Q: What does PET-MAD-S 1.6 (machine-learned potential) give for rhombohedral F2LuSe2Y (R-3m) (remark: without LO-TO splitting)?
A: The maximum zone-center phonon frequency (no LO-TO splitting) is 438 cm-1.

Task: estimate the r2SCAN result for the (10-11) surface of Li2ZrN2 (P-3m1) (10.0 Å film) (remark: doubtful: it includes the strain energy of another functional's geometry).
Answer: surface energy σ 2.33 J m-2